DFT results

Task: estimate the HSE06 (partly with r2SCAN force constants) + T-matrix and Boltzmann transport result for Rh on C's site in 3C-SiC (F-43m) (charge +1, no free-carrier scattering) (remark: the same calculation in r2SCAN missed its lab check on dopants that give free carriers; the defect's scattering is probably a little low; may not be converged in the phonon mesh; from a small supercell, whose images affect the defect strongly).
Answer: κ_lat(300 K) at a defect concentration of 1×10¹⁷ cm⁻³ 539 W/m·K, 300 K lattice thermal conductivity at a defect density of 1E18 cm-3 525 W/m·K, phonon contribution to the thermal conductivity at 300 K with 1 × 10¹⁹ defects per cm³ 442 W/m·K and lattice thermal conductivity κ_L (300 K, 1e20 defects/cm³) 211 W/m·K

Task: estimate the HSE06 (partly with r2SCAN force constants) + T-matrix and Boltzmann transport result for Nb on Ge's site in zinc-blende GeSi (F-43m) (ordered model, charge -1, 2 unpaired electrons, no free-carrier scattering, 1e20 defects/cm³) (remark: the same calculation in r2SCAN missed its lab check on dopants that give free carriers; leaves out scattering by the defect's spin or reorientation; from a small supercell, whose images affect the defect strongly; the real, disordered material conducts heat much less well).
Answer: κ_ph at 300 K for a 20 nm phonon-boundary scattering length 7.65 W/m·K, κ_ph at 300 K for a 100 nm phonon-boundary scattering length 15.4 W/m·K and κ_ph at 300 K for a 1000 nm phonon-boundary scattering length 27.9 W/m·K

Task: estimate the HSE06 (partly with r2SCAN force constants) + T-matrix and Boltzmann transport result for Sn at the Sb position (Sn_Sb) in AlSb (#216) (-1 charge state, 1 × 10²⁰ defects per cm³, excluding phonon scattering by free carriers) (remark: the same calculation in r2SCAN missed its lab check on dopants that give free carriers; the change in the bonds probably reaches beyond the atoms calculated).
Answer: lattice thermal conductivity at 300 K with defect scattering from the mass difference only 68.4 W/m·K

Task: estimate the PBEsol (partly with r2SCAN force constants) + T-matrix and Boltzmann transport result for Zr at the Al position (Zr_Al) in cubic AlP (+1 charge state, 1 × 10²⁰ defects per cm³, excluding phonon scattering by free carriers) (remark: the same calculation in r2SCAN missed its lab check on dopants that give free carriers; the defect's scattering is probably a little low; from a small supercell, whose images affect the defect strongly).
Answer: LTC at 300 K with the defect modelled solely by changes in interatomic force constants 45.8 W/m·K